Relaxed structures from a DFT study of Ta(CH3)3(NH)Cl2 adsorbed on N-terminated ε-TaN(10-11)

They can include metastable forms and reference structures, such as a clean host or a free molecule. Learned potentials proposed many of the starting structures, and made any amorphous part.

A slab (C3Cl2H10N49Ta49), relaxed in rev-vdW-DF2 with the first 56 atoms held:
113
Lattice="10.7408 0 0 0 10.4199 0 0 0 27.5" pbc="T T F"
N 3.712 1.023 6
N 9.083 3.628 6
N 3.712 6.233 6
N 9.083 8.838 6
Ta 5.541 0 6.553
Ta 0.17 2.605 6.553
Ta 5.541 5.21 6.553
Ta 0.17 7.815 6.553
Ta 2.224 0 6.961
N 7.594 0.559 6.961
Ta 7.594 2.605 6.961
N 2.224 3.164 6.961
Ta 2.224 5.21 6.961
N 7.594 5.769 6.961
Ta 7.594 7.815 6.961
N 2.224 8.374 6.961
Ta 9.648 0 7.369
Ta 4.277 2.605 7.369
Ta 9.648 5.21 7.369
Ta 4.277 7.815 7.369
N 0.735 1.023 7.922
N 6.106 3.628 7.922
N 0.735 6.233 7.922
N 6.106 8.838 7.922
N 5.292 1.023 8.447
N 10.662 3.628 8.447
N 5.292 6.233 8.447
N 10.662 8.838 8.447
Ta 7.12 0 9
Ta 1.75 2.605 9
Ta 7.12 5.21 9
Ta 1.75 7.815 9
Ta 3.803 0 9.408
N 9.174 0.559 9.408
Ta 9.174 2.605 9.408
N 3.803 3.164 9.408
Ta 3.803 5.21 9.408
N 9.174 5.769 9.408
Ta 9.174 7.815 9.408
N 3.803 8.374 9.408
Ta 0.486 0 9.816
Ta 5.857 2.605 9.816
Ta 0.486 5.21 9.816
Ta 5.857 7.815 9.816
N 2.315 1.023 10.369
N 7.685 3.628 10.369
N 2.315 6.233 10.369
N 7.685 8.838 10.369
N 6.872 1.023 10.894
N 1.501 3.628 10.894
N 6.872 6.233 10.894
N 1.501 8.838 10.894
Ta 8.7 0 11.447
Ta 3.33 2.605 11.447
Ta 8.7 5.21 11.447
Ta 3.33 7.815 11.447
Ta 0.021 2.596 11.848
N 5.381 3.16 11.839
N 0.02 0.552 11.854
Ta 5.385 5.205 11.852
N 0.012 5.762 11.857
Ta 0.028 7.802 11.856
N 5.369 8.371 11.854
Ta 5.387 10.407 11.854
Ta 7.444 2.607 12.252
Ta 2.067 5.207 12.261
Ta 7.426 7.807 12.268
Ta 2.089 10.419 12.27
N 3.896 1.017 12.804
N 9.271 3.627 12.79
N 3.896 6.244 12.805
N 9.277 8.831 12.793
N 8.425 1.006 13.324
N 8.404 6.204 13.345
N 3.052 3.588 13.38
N 3.039 8.828 13.444
Ta 10.358 0.013 13.927
Ta 5.015 2.593 13.89
Ta 10.334 5.229 13.923
Ta 4.963 7.82 13.94
Ta 6.884 0.001 14.226
N 1.594 0.625 14.227
Ta 1.446 2.611 14.256
N 7.017 3.203 14.295
Ta 6.845 5.204 14.267
N 1.596 5.765 14.271
Ta 1.502 7.767 14.321
N 6.999 8.394 14.32
Ta 9.091 2.639 14.591
Ta 3.685 5.192 14.637
Ta 9.093 7.862 14.6
Ta 3.622 0.089 14.754
N 5.436 0.998 15.097
N 10.728 8.8 15.149
N 10.707 3.596 15.169
N 5.391 6.193 15.23
N 4.532 8.844 15.807
H 5.281 9.313 16.346
H 3.62 3.976 16.506
H 1.274 6.953 16.744
H 2.037 4.852 16.756
C 3.131 4.958 16.805
Cl 2.811 0.916 16.882
Ta 4.211 7.133 16.868
C 2.071 7.486 17.3
H 1.819 8.556 17.362
H 3.417 4.973 17.87
Cl 5.828 5.929 18.176
H 1.976 7.093 18.334
H 3.768 9.396 18.525
C 4.406 8.504 18.584
H 5.458 8.828 18.683
H 4.168 7.947 19.506

A slab (C3Cl2H10N49Ta49), relaxed in rev-vdW-DF2 with the first 56 atoms held:
113
Lattice="10.7408 0 0 0 10.4199 0 0 0 27.5" pbc="T T F"
N 3.712 1.023 6
N 9.083 3.628 6
N 3.712 6.233 6
N 9.083 8.838 6
Ta 5.541 0 6.553
Ta 0.17 2.605 6.553
Ta 5.541 5.21 6.553
Ta 0.17 7.815 6.553
Ta 2.224 0 6.961
N 7.594 0.559 6.961
Ta 7.594 2.605 6.961
N 2.224 3.164 6.961
Ta 2.224 5.21 6.961
N 7.594 5.769 6.961
Ta 7.594 7.815 6.961
N 2.224 8.374 6.961
Ta 9.648 0 7.369
Ta 4.277 2.605 7.369
Ta 9.648 5.21 7.369
Ta 4.277 7.815 7.369
N 0.735 1.023 7.922
N 6.106 3.628 7.922
N 0.735 6.233 7.922
N 6.106 8.838 7.922
N 5.292 1.023 8.447
N 10.662 3.628 8.447
N 5.292 6.233 8.447
N 10.662 8.838 8.447
Ta 7.12 0 9
Ta 1.75 2.605 9
Ta 7.12 5.21 9
Ta 1.75 7.815 9
Ta 3.803 0 9.408
N 9.174 0.559 9.408
Ta 9.174 2.605 9.408
N 3.803 3.164 9.408
Ta 3.803 5.21 9.408
N 9.174 5.769 9.408
Ta 9.174 7.815 9.408
N 3.803 8.374 9.408
Ta 0.486 0 9.816
Ta 5.857 2.605 9.816
Ta 0.486 5.21 9.816
Ta 5.857 7.815 9.816
N 2.315 1.023 10.369
N 7.685 3.628 10.369
N 2.315 6.233 10.369
N 7.685 8.838 10.369
N 6.872 1.023 10.894
N 1.501 3.628 10.894
N 6.872 6.233 10.894
N 1.501 8.838 10.894
Ta 8.7 0 11.447
Ta 3.33 2.605 11.447
Ta 8.7 5.21 11.447
Ta 3.33 7.815 11.447
Ta 0.015 2.602 11.844
Ta 5.388 5.188 11.838
Ta 0.023 7.807 11.848
N 0.019 0.559 11.855
N 5.375 3.145 11.853
N 0.021 5.769 11.859
N 5.378 8.375 11.853
Ta 5.376 10.415 11.86
Ta 7.439 7.812 12.25
Ta 2.075 0 12.279
Ta 7.431 2.599 12.257
Ta 2.08 5.215 12.271
N 3.877 1.018 12.811
N 9.268 3.629 12.795
N 3.918 6.225 12.801
N 9.276 8.834 12.781
N 8.401 1 13.317
N 8.428 6.214 13.317
N 3.055 3.619 13.36
N 3.077 8.793 13.397
Ta 10.322 0.039 13.926
Ta 4.958 2.555 13.931
Ta 10.355 5.242 13.93
Ta 5.015 7.746 13.921
N 1.573 0.649 14.241
Ta 6.903 5.142 14.217
Ta 6.854 0.01 14.258
Ta 1.483 2.633 14.253
N 6.988 3.132 14.315
N 1.62 5.816 14.283
N 7.021 8.407 14.27
Ta 1.512 7.841 14.395
Ta 9.089 2.634 14.593
Ta 9.078 7.857 14.589
Ta 3.688 5.217 14.705
Ta 3.609 10.372 14.748
N 5.351 0.958 15.142
N 5.455 6.085 15.071
N 10.721 3.589 15.158
N 10.645 8.845 15.162
N 2.357 9.337 16.098
Cl 4.963 8.651 16.313
H 1.46 9.812 16.272
H 0.606 5.884 16.927
Cl 3.32 5.25 17.124
Ta 2.628 7.818 17.427
C 0.778 6.7 17.642
H 10.652 7.38 17.63
H 0.696 9.528 18.444
H 0.837 6.237 18.648
H 4.997 7.047 18.728
C 1.66 9.151 18.824
C 4.099 7.612 19.016
H 2.328 10.016 18.983
H 4.408 8.588 19.422
H 3.585 7.052 19.821
H 1.488 8.666 19.797

A slab (C3Cl2H10N49Ta49), relaxed in rev-vdW-DF2 with the first 56 atoms held:
113
Lattice="10.7408 0 0 0 10.4199 0 0 0 27.5" pbc="T T F"
N 3.712 1.023 6
N 9.083 3.628 6
N 3.712 6.233 6
N 9.083 8.838 6
Ta 5.541 0 6.553
Ta 0.17 2.605 6.553
Ta 5.541 5.21 6.553
Ta 0.17 7.815 6.553
Ta 2.224 0 6.961
N 7.594 0.559 6.961
Ta 7.594 2.605 6.961
N 2.224 3.164 6.961
Ta 2.224 5.21 6.961
N 7.594 5.769 6.961
Ta 7.594 7.815 6.961
N 2.224 8.374 6.961
Ta 9.648 0 7.369
Ta 4.277 2.605 7.369
Ta 9.648 5.21 7.369
Ta 4.277 7.815 7.369
N 0.735 1.023 7.922
N 6.106 3.628 7.922
N 0.735 6.233 7.922
N 6.106 8.838 7.922
N 5.292 1.023 8.447
N 10.662 3.628 8.447
N 5.292 6.233 8.447
N 10.662 8.838 8.447
Ta 7.12 0 9
Ta 1.75 2.605 9
Ta 7.12 5.21 9
Ta 1.75 7.815 9
Ta 3.803 0 9.408
N 9.174 0.559 9.408
Ta 9.174 2.605 9.408
N 3.803 3.164 9.408
Ta 3.803 5.21 9.408
N 9.174 5.769 9.408
Ta 9.174 7.815 9.408
N 3.803 8.374 9.408
Ta 0.486 0 9.816
Ta 5.857 2.605 9.816
Ta 0.486 5.21 9.816
Ta 5.857 7.815 9.816
N 2.315 1.023 10.369
N 7.685 3.628 10.369
N 2.315 6.233 10.369
N 7.685 8.838 10.369
N 6.872 1.023 10.894
N 1.501 3.628 10.894
N 6.872 6.233 10.894
N 1.501 8.838 10.894
Ta 8.7 0 11.447
Ta 3.33 2.605 11.447
Ta 8.7 5.21 11.447
Ta 3.33 7.815 11.447
N 5.391 3.166 11.844
Ta 5.388 5.206 11.843
N 0.005 5.749 11.849
Ta 0.02 7.791 11.837
Ta 5.392 10.409 11.846
N 10.738 0.56 11.864
Ta 0.011 2.597 11.858
N 5.393 8.373 11.858
Ta 2.056 0.001 12.261
Ta 7.451 2.604 12.281
Ta 2.064 5.203 12.253
Ta 7.459 7.813 12.267
N 3.907 1.021 12.779
N 9.254 3.614 12.816
N 3.897 6.234 12.791
N 9.289 8.828 12.809
N 3.052 3.613 13.32
N 3.058 8.83 13.321
N 8.389 0.982 13.431
N 8.437 6.216 13.377
Ta 4.983 2.629 13.913
Ta 10.344 5.17 13.918
Ta 4.976 7.832 13.916
Ta 10.339 10.383 13.955
Ta 1.501 2.626 14.234
Ta 6.843 5.225 14.243
Ta 1.532 7.756 14.209
N 1.635 0.609 14.304
N 6.958 3.237 14.261
N 1.624 5.744 14.308
N 6.994 8.365 14.258
Ta 6.896 10.37 14.451
Ta 3.709 0.069 14.586
Ta 3.717 5.248 14.591
Ta 9.067 7.853 14.72
Ta 8.987 2.603 14.751
N 5.31 1.052 15.135
N 0.013 3.567 15.13
N 0.101 8.712 15.076
N 5.354 6.19 15.158
N 9.986 0.972 15.775
H 5.853 9.31 16.146
H 0.079 1.278 16.298
H 7.774 7.319 16.657
H 9.575 7.279 16.944
C 8.668 7.933 16.929
C 6.517 9.767 16.919
Ta 8.706 10.403 17.023
Cl 8.018 2.533 17.064
H 0.586 9.307 17.242
H 5.96 0.191 17.347
H 6.548 8.96 17.666
C 10.589 9.711 17.947
H 8.507 8.149 17.996
H 0.227 0.254 18.351
H 10.482 9.035 18.805
Cl 8.126 0.266 19.304

A slab (C3Cl2H10N49Ta49), relaxed in rev-vdW-DF2 with the first 56 atoms held:
113
Lattice="10.7408 0 0 0 10.4199 0 0 0 27.5" pbc="T T F"
N 3.712 1.023 6
N 9.083 3.628 6
N 3.712 6.233 6
N 9.083 8.838 6
Ta 5.541 0 6.553
Ta 0.17 2.605 6.553
Ta 5.541 5.21 6.553
Ta 0.17 7.815 6.553
Ta 2.224 0 6.961
N 7.594 0.559 6.961
Ta 7.594 2.605 6.961
N 2.224 3.164 6.961
Ta 2.224 5.21 6.961
N 7.594 5.769 6.961
Ta 7.594 7.815 6.961
N 2.224 8.374 6.961
Ta 9.648 0 7.369
Ta 4.277 2.605 7.369
Ta 9.648 5.21 7.369
Ta 4.277 7.815 7.369
N 0.735 1.023 7.922
N 6.106 3.628 7.922
N 0.735 6.233 7.922
N 6.106 8.838 7.922
N 5.292 1.023 8.447
N 10.662 3.628 8.447
N 5.292 6.233 8.447
N 10.662 8.838 8.447
Ta 7.12 0 9
Ta 1.75 2.605 9
Ta 7.12 5.21 9
Ta 1.75 7.815 9
Ta 3.803 0 9.408
N 9.174 0.559 9.408
Ta 9.174 2.605 9.408
N 3.803 3.164 9.408
Ta 3.803 5.21 9.408
N 9.174 5.769 9.408
Ta 9.174 7.815 9.408
N 3.803 8.374 9.408
Ta 0.486 0 9.816
Ta 5.857 2.605 9.816
Ta 0.486 5.21 9.816
Ta 5.857 7.815 9.816
N 2.315 1.023 10.369
N 7.685 3.628 10.369
N 2.315 6.233 10.369
N 7.685 8.838 10.369
N 6.872 1.023 10.894
N 1.501 3.628 10.894
N 6.872 6.233 10.894
N 1.501 8.838 10.894
Ta 8.7 0 11.447
Ta 3.33 2.605 11.447
Ta 8.7 5.21 11.447
Ta 3.33 7.815 11.447
Ta 5.38 0.006 11.845
N 0.015 5.777 11.825
N 5.386 8.384 11.832
N 0.021 0.551 11.861
Ta 0.018 2.595 11.854
N 5.388 3.164 11.859
Ta 5.399 5.201 11.852
Ta 0.012 7.814 11.864
Ta 2.072 0 12.267
Ta 7.448 2.603 12.261
Ta 2.074 5.202 12.254
Ta 7.443 7.819 12.284
N 3.885 1.042 12.795
N 9.27 3.622 12.796
N 3.916 6.226 12.784
N 9.256 8.838 12.809
N 3.035 3.596 13.344
N 8.431 0.991 13.353
N 8.39 6.158 13.354
N 3.06 8.793 13.375
Ta 4.975 2.615 13.921
Ta 10.348 5.206 13.868
Ta 5.01 7.8 13.894
Ta 10.36 10.373 13.936
Ta 6.836 0.013 14.239
N 1.593 0.625 14.27
Ta 1.452 2.633 14.273
N 7 3.14 14.266
N 1.642 5.795 14.275
Ta 1.482 7.795 14.309
N 6.979 8.448 14.282
Ta 6.94 5.162 14.569
Ta 3.734 5.256 14.593
Ta 3.676 0.018 14.658
Ta 9.038 2.611 14.68
Ta 9.086 7.667 14.696
N 5.34 0.955 15.152
N 10.732 3.679 15.223
N 5.3 6.272 15.171
N 10.698 8.767 15.172
N 8.195 6.532 16.153
Cl 2.899 8.995 16.46
Ta 9.341 4.896 16.648
H 1.373 5.509 16.622
H 7.445 6.823 16.794
Cl 6.582 4.334 16.944
H 9.737 1.775 16.964
C 8.914 2.52 16.959
H 7.951 2.023 17.144
C 0.584 5.498 17.389
H 9.069 3.108 17.9
H 0.55 6.479 17.893
H 0.872 4.757 18.158
C 8.96 5.276 18.822
H 9.079 6.365 18.959
H 7.956 5 19.171
H 9.704 4.798 19.479

A slab (C3Cl2H10N49Ta49), relaxed in rev-vdW-DF2 with the first 56 atoms held:
113
Lattice="10.7408 0 0 0 10.4199 0 0 0 27.5" pbc="T T F"
N 3.712 1.023 6
N 9.083 3.628 6
N 3.712 6.233 6
N 9.083 8.838 6
Ta 5.541 0 6.553
Ta 0.17 2.605 6.553
Ta 5.541 5.21 6.553
Ta 0.17 7.815 6.553
Ta 2.224 0 6.961
N 7.594 0.559 6.961
Ta 7.594 2.605 6.961
N 2.224 3.164 6.961
Ta 2.224 5.21 6.961
N 7.594 5.769 6.961
Ta 7.594 7.815 6.961
N 2.224 8.374 6.961
Ta 9.648 0 7.369
Ta 4.277 2.605 7.369
Ta 9.648 5.21 7.369
Ta 4.277 7.815 7.369
N 0.735 1.023 7.922
N 6.106 3.628 7.922
N 0.735 6.233 7.922
N 6.106 8.838 7.922
N 5.292 1.023 8.447
N 10.662 3.628 8.447
N 5.292 6.233 8.447
N 10.662 8.838 8.447
Ta 7.12 0 9
Ta 1.75 2.605 9
Ta 7.12 5.21 9
Ta 1.75 7.815 9
Ta 3.803 0 9.408
N 9.174 0.559 9.408
Ta 9.174 2.605 9.408
N 3.803 3.164 9.408
Ta 3.803 5.21 9.408
N 9.174 5.769 9.408
Ta 9.174 7.815 9.408
N 3.803 8.374 9.408
Ta 0.486 0 9.816
Ta 5.857 2.605 9.816
Ta 0.486 5.21 9.816
Ta 5.857 7.815 9.816
N 2.315 1.023 10.369
N 7.685 3.628 10.369
N 2.315 6.233 10.369
N 7.685 8.838 10.369
N 6.872 1.023 10.894
N 1.501 3.628 10.894
N 6.872 6.233 10.894
N 1.501 8.838 10.894
Ta 8.7 0 11.447
Ta 3.33 2.605 11.447
Ta 8.7 5.21 11.447
Ta 3.33 7.815 11.447
Ta 0.021 2.596 11.848
N 5.381 3.16 11.839
N 0.02 0.552 11.855
Ta 5.385 5.205 11.852
N 0.012 5.761 11.857
Ta 0.027 7.802 11.856
N 5.369 8.371 11.854
Ta 5.387 10.407 11.854
Ta 2.089 -0.001 12.27
Ta 7.444 2.607 12.253
Ta 2.067 5.207 12.261
Ta 7.426 7.807 12.268
N 3.896 1.016 12.805
N 9.271 3.627 12.79
N 3.896 6.244 12.805
N 9.277 8.831 12.793
N 8.425 1.006 13.324
N 8.404 6.203 13.344
N 3.051 3.588 13.381
N 3.04 8.828 13.442
Ta 10.358 0.014 13.927
Ta 5.015 2.593 13.891
Ta 10.334 5.229 13.923
Ta 4.963 7.819 13.94
Ta 6.885 0 14.227
N 1.594 0.625 14.227
Ta 1.447 2.61 14.256
N 7.017 3.202 14.295
Ta 6.846 5.204 14.267
N 1.596 5.766 14.271
Ta 1.499 7.769 14.313
N 7 8.393 14.32
Ta 9.091 2.639 14.592
Ta 3.684 5.193 14.639
Ta 9.095 7.861 14.6
Ta 3.623 0.088 14.755
N 5.436 0.997 15.097
N 10.732 8.797 15.149
N 10.707 3.597 15.168
N 5.392 6.192 15.231
N 4.536 8.842 15.806
H 5.288 9.315 16.338
H 3.615 3.97 16.498
H 2.038 4.855 16.759
C 3.134 4.955 16.803
H 1.298 6.958 16.799
Cl 2.811 0.902 16.887
Ta 4.229 7.131 16.876
C 2.102 7.485 17.349
H 1.86 8.557 17.409
H 3.426 4.964 17.866
Cl 5.831 5.903 18.179
H 2.023 7.096 18.385
H 3.85 9.415 18.513
C 4.478 8.515 18.574
H 5.536 8.827 18.641
H 4.255 7.977 19.51

A slab (C3Cl2H10N49Ta49), relaxed in rev-vdW-DF2 with the first 56 atoms held:
113
Lattice="10.7408 0 0 0 10.4199 0 0 0 27.5" pbc="T T F"
N 3.712 1.023 6
N 9.083 3.628 6
N 3.712 6.233 6
N 9.083 8.838 6
Ta 5.541 0 6.553
Ta 0.17 2.605 6.553
Ta 5.541 5.21 6.553
Ta 0.17 7.815 6.553
Ta 2.224 0 6.961
N 7.594 0.559 6.961
Ta 7.594 2.605 6.961
N 2.224 3.164 6.961
Ta 2.224 5.21 6.961
N 7.594 5.769 6.961
Ta 7.594 7.815 6.961
N 2.224 8.374 6.961
Ta 9.648 0 7.369
Ta 4.277 2.605 7.369
Ta 9.648 5.21 7.369
Ta 4.277 7.815 7.369
N 0.735 1.023 7.922
N 6.106 3.628 7.922
N 0.735 6.233 7.922
N 6.106 8.838 7.922
N 5.292 1.023 8.447
N 10.662 3.628 8.447
N 5.292 6.233 8.447
N 10.662 8.838 8.447
Ta 7.12 0 9
Ta 1.75 2.605 9
Ta 7.12 5.21 9
Ta 1.75 7.815 9
Ta 3.803 0 9.408
N 9.174 0.559 9.408
Ta 9.174 2.605 9.408
N 3.803 3.164 9.408
Ta 3.803 5.21 9.408
N 9.174 5.769 9.408
Ta 9.174 7.815 9.408
N 3.803 8.374 9.408
Ta 0.486 0 9.816
Ta 5.857 2.605 9.816
Ta 0.486 5.21 9.816
Ta 5.857 7.815 9.816
N 2.315 1.023 10.369
N 7.685 3.628 10.369
N 2.315 6.233 10.369
N 7.685 8.838 10.369
N 6.872 1.023 10.894
N 1.501 3.628 10.894
N 6.872 6.233 10.894
N 1.501 8.838 10.894
Ta 8.7 0 11.447
Ta 3.33 2.605 11.447
Ta 8.7 5.21 11.447
Ta 3.33 7.815 11.447
N 0.021 0.559 11.846
Ta 0.017 2.6 11.842
N 5.377 3.147 11.848
Ta 5.39 5.189 11.84
Ta 0.024 7.804 11.848
N 0.019 5.768 11.859
N 5.369 8.375 11.861
Ta 5.382 10.412 11.857
Ta 2.083 0 12.281
Ta 7.436 2.6 12.253
Ta 2.082 5.21 12.264
Ta 7.428 7.814 12.26
N 3.887 1.011 12.813
N 9.267 3.629 12.789
N 3.913 6.225 12.807
N 9.279 8.834 12.781
N 8.422 1.009 13.32
N 8.423 6.22 13.329
N 3.061 3.607 13.362
N 3.023 8.8 13.439
Ta 10.356 0.023 13.917
Ta 4.975 2.576 13.915
Ta 10.344 5.228 13.919
Ta 4.977 7.785 13.95
Ta 6.873 0.02 14.233
Ta 1.469 2.623 14.24
Ta 6.883 5.167 14.224
N 1.589 0.639 14.254
N 6.997 3.156 14.304
N 1.619 5.754 14.263
N 7.007 8.418 14.3
Ta 1.529 7.759 14.452
Ta 9.087 2.643 14.59
Ta 9.079 7.881 14.589
Ta 3.703 5.223 14.688
Ta 3.627 0.009 14.757
N 5.391 0.974 15.126
N 5.44 6.125 15.105
N 10.685 8.852 15.137
N 10.722 3.586 15.161
N 4.637 8.809 15.766
H 0.614 6.729 16.232
H 5.468 9.111 16.296
H 2.303 4.753 16.674
H 4.109 4.509 16.789
C 3.268 5.244 16.927
C 1.279 7.23 16.981
Ta 3.519 7.6 16.986
Cl 2.624 10.321 17.009
H 0.731 8.107 17.343
H 1.271 6.47 17.781
H 3.251 5.334 18.025
Cl 5.534 6.967 18.081
C 2.937 8.133 19.037
H 1.952 8.598 19.171
H 3.707 8.804 19.448
H 2.971 7.204 19.636
